Calculated properties

## C13H6HgN4OS2 (space group C2/c)
r²SCAN+rVV10 results
calculated E_gap: 2.38 eV

## tetragonal SrNbRuAs2 (space group I-4m2, #119)
r2SCAN meta-GGA results
interband contribution to ε2 at 3 eV: 11
interband contribution to ε2 at 5 eV: 7.7

## Y2HfCo2 (space group Immm)
r2SCAN meta-GGA results
principal component of the electric field gradient at the cobalt site: -1.83 ×10²¹ V/m²
EFG asymmetry parameter η at the Co site: 0.98
size of the Co NMR quadrupolar coupling CQ: 18.6 MHz
highest NQR transition frequency for Co: 3.57 MHz

## orthorhombic Ba3PdAs4 (space group Immm, #71)
r²SCAN+rVV10 results
atomic volume: 30.1 Å³ per atom

## tetragonal Hf4AlP (space group P4/mcc, #124)
r2SCAN meta-GGA results
ħω_p (intraband, unscreened): 3.28 eV
minimum unscreened plasma energy over polarizations: 2.50 eV
ħω of the lowest plasmon: 17.03 eV
solar absorptance αs (opaque): 44 %
visible light transmittance of a 10 nm film: 23 %
width of the hyperbolic region: 0.00 eV

## monoclinic MgP2 (space group P2_1/c, #14)
r2SCAN meta-GGA results
mh* along c: 0.30 mₑ
mh* along b: 9.8 mₑ
hole effective mass perpendicular to the bc plane: 28 mₑ

## trigonal BaMgCu2Si2 (space group P-3m1, #164)
r2SCAN meta-GGA results
size of the Mg NMR quadrupolar coupling CQ: 2.57 MHz
highest NQR transition frequency for Mg: 0.771 MHz
principal component of the electric field gradient at the copper site: 2.49 ×10²¹ V/m²
EFG asymmetry parameter η at the Cu site: 0.00
size of the Cu NMR quadrupolar coupling CQ: 13.3 MHz
highest NQR transition frequency for Cu: 6.63 MHz

## tetragonal LaPtGeO (space group P4/nmm, #129)
r2SCAN meta-GGA results
density of electronic states at εF: 0.29 per eV per atom

## tetragonal Ba2SrCaPd (space group P4/mmm, #123)
r2SCAN meta-GGA results
width of the hyperbolic region: 0.00 eV
average interband dielectric loss factor ε″ over the 800–2500 nm band: 25

## rhombohedral KRhF6 (space group R-3, #148)
r2SCAN meta-GGA results
electron density-of-states effective mass: 21 mₑ
conduction-band effective DOS at 300 K: 2.5e+21 cm^-3
gap to the next-higher conduction band in the same spin channel: 0.00 eV
mh* (DOS): 29 mₑ
effective valence band density of states (300 K): 3.9e+21 cm^-3
ΔE to next VB (same spin): 0.52 eV

## orthorhombic Tl2AgNbS4 (space group Fddd, #70)
r²SCAN+rVV10 shifted to the HSE06 gap results
long-wavelength index of refraction: 2.62
high-frequency dielectric constant: 6.88
real refractive index (589 nm): 2.86
birefringence Δn at long wavelengths: 0.067
birefringence (λ = 589 nm): 0.072
direct absorption onset at α = 1 μm⁻¹: 3.01 eV

## rhombohedral Li2MnNpO6 (space group R3, #146)
r²SCAN shifted to the HSE06 gap results
direct absorption onset at α = 1 μm⁻¹: 3.25 eV
calculated onset energy in excess of the band gap Eg: 0.58 eV
direct absorption onset at α = 10 μm⁻¹: 3.70 eV
linear absorption coefficient (direct transitions, 589 nm): 0.00 per μm
limiting efficiency of a 0.5-micrometre-thick solar cell based on the direct absorption spectrum: 2.8 %

## rhombohedral SrPt3 (space group R-3m, #166)
r2SCAN meta-GGA results
reflectivity for light of wavelength 450 nm: 55 %
reflectivity for light of wavelength 550 nm: 61 %
reflectivity for light of wavelength 633 nm: 63 %
reflectivity for light of wavelength 650 nm: 63 %

## rhombohedral V3Mn (space group R-3m, #166)
r2SCAN meta-GGA results
occupation n_3d per V atom: 4.0
occupied V 3d band centre relative to EF: -1.78 eV
occupation n_3d per Mn atom: 5.8
occupied Mn 3d band centre relative to EF: -2.47 eV

## tetragonal Pd5Zn2In (space group I4/mmm, #139)
r2SCAN meta-GGA results
bulk modulus B0: 160 GPa

## tetragonal LaPtGe3 (space group I4mm, #107)
r2SCAN meta-GGA results
interband contribution to ε2 at 0.5 eV: 32
interband contribution to ε2 at 0.75 eV: 24
interband contribution to ε2 at 1 eV: 22
interband contribution to ε2 at 1.25 eV: 22
interband contribution to ε2 at 1.5 eV: 28
interband contribution to ε2 at 2 eV: 28

## trigonal Cs2ZrAs2O6 (space group P-3m1, #164)
r2SCAN meta-GGA results
electron density-of-states effective mass: 1.4 mₑ
conduction-band effective DOS at 300 K: 4e+19 cm^-3
energy separation between the two lowest conduction bands: 0.49 eV
effective mass of holes: 2.1 mₑ
mh* (DOS): 6.4 mₑ
effective valence band density of states (300 K): 4.1e+20 cm^-3

## RhIn6Sb2 (space group P-62m)
r²SCAN+rVV10 results
wavelength at the reflectance minimum: 420 nm
minimum reflectance of the dip: 63 %

## orthorhombic Ba2Ga6O11 (space group Pnnm, #58)
HSE06 hybrid DFT results
calculated E_gap: 4.54 eV

## orthorhombic SrCaMnTe3 (space group Cmcm, #63)
r²SCAN+rVV10 shifted to the HSE06 gap results
refractive index along the a axis at 589 nm: 2.82
refractive index for 589 nm light polarised parallel to the b-axis: 2.77
c-axis refractive index at 589 nm: 2.85

## monoclinic La3Au2Sn4 (space group C2/m, #12)
r2SCAN meta-GGA results
average interband dielectric loss factor ε″ over the 800–2500 nm band: 28

## BaAu4Al4 (space group I4/m)
r2SCAN meta-GGA results
interband contribution to ε2 at 3 eV: 13
interband contribution to ε2 at 5 eV: 5.4

## hexagonal Ti4SiPN2 (space group P-6m2, #187)
r2SCAN meta-GGA results
Ti 3d projected DOS at the Fermi level (states/eV per Ti atom): 0.55
Si 3p projected DOS at the Fermi level (states/eV per Si atom): 0.24
P 3p projected DOS at the Fermi level (states/eV per P atom): 0.067
N 2p projected DOS at the Fermi level (states/eV per N atom): 0.054

## RbThReN4 (space group P21/m)
HSE06 hybrid DFT results
calculated smallest direct band-gap energy Eg,dir: 3.51 eV
calculated fundamental gap including spin–orbit effects: 3.40 eV
calculated smallest direct gap including spin–orbit coupling (SOC): 3.51 eV